Simulation summary

Formula; Symmetry; Case; Functional; Lowest optical phonon at the zone centre (negative if imaginary) [cm⁻¹]
Bi2Pb2Ba; #164; -; LDA; 28.08
WMnSb2; #164; -; PET-OMat-S (machine-learned potential); 129.9
ordered Mg0.375Cd0.125Zn0.5S; #6; -; MACE-MPA-0 (machine-learned potential); 42.49
Ca2Mg4AsBi3; #8; -; PBE; 39.05
SnZnMgO4; #51; -; MACE-MPA-0 (machine-learned potential); 58.52
B2NP; #156; +1% uniaxial strain along [1-100]; GFN1-xTB (tight binding); 266.6
Cu2InGaO4; P2/m; -; MACE-MPA-0 (machine-learned potential); 78.86
AlInHgTe4; #82; -; MACE-MPA-0 (machine-learned potential); 39.20
ordered Cs0.5Li0.5NbSe3; #155; -; MACE-MPA-0 (machine-learned potential); -73.33
hafnium silicon selenide; #129; -; PBEsol; 96.42
Cs2ClBr; P4/mmm; -; PET-OMAD-S (machine-learned potential); 37.60
ScLaP; #139; -; PBEsol; 86.12
Al2GaAs3; #156; -; SevenNet-0+D3(BJ) (machine-learned potential); 63.48
InAlSb2; P-4m2; -1.5% biaxial strain in the (001) plane; PBEsol; 45.06
Fe2YLaO6; #155; -; MACE-MPA-0 (machine-learned potential); -91.23
Zr2PtNiSi2; P21/m; -; MACE-MPA-0 (machine-learned potential); 89.85